DFT results

When Zn at the Ti position in Al2Ti in I41/amd (1 out of 8) is calculated with DFT-PBEsol, the cell parameter a is 3.935 Å, the lattice parameter c is 24.16 Å, the ⟨d_NN⟩ (dopant site, 12-fold coordination) is 2.814 Å and the volume change per atom is 0.212 %.